Within HSE12s, tetragonal ZrIr₂Zn (P4/mmm) (-0.75% biaxial strain in the (110) plane) is found to have a DOS within ~0.2 eV of EF of 0.145 states/eV per atom, a total energy per atom referenced to zero strain of 2.247 meV atom⁻¹ and a ⟨σ∥⟩ (tension positive) of -3.247 GPa. Within LDA, tetragonal Hf₅Cd (P4/mmm) (-1% uniaxial strain along [100]) is found to have a DOS within ~0.2 eV of EF of 1.173 states/eV per atom.